HSE06 run on baddeleyite-type HfO2, Sr_{Hf}-V_{O}, charge -1, spin 1/2, on the O site with 3 Hf at a mean 2.08 Å, about C1 symmetry, nucleus: Sr with 6 O at 2.27 to 2.54 Å, part of the defect, 3.74 Å from the atom with the most spin (remark: the isotropic part lacks core polarization) finished: isotropic ⁸⁷Sr hyperfine coupling a = -61.2 MHz, axial ⁸⁷Sr hyperfine coupling b (A∥ = a + 2b) = -6.79 MHz
HSE06 run on antiferrodistortive TiSrO3, Rh_{Ti} defect, charge +1, spin 1, about C1 symmetry, nucleus: Sr with 12 O at 2.66 to 2.86 Å, 3.38 Å from the atom with the most spin (remark: some of the distortion may be the host's own; the isotropic part lacks core polarization) finished: isotropic ⁸⁷Sr hyperfine coupling a = -0.81 MHz, axial ⁸⁷Sr hyperfine coupling b (A∥ = a + 2b) = -0.25 MHz